DFT results

## Ba3 La1 in P4/mmm
PET-MAD-S 1.6 (machine-learned potential) results
remark: without LO-TO splitting
highest zone-center phonon: 84 cm-1

## W2NbMo5 in C2/m
MACE-MPA-0 (machine-learned potential) results
remark: without LO-TO splitting
highest zone-center phonon: 256 cm-1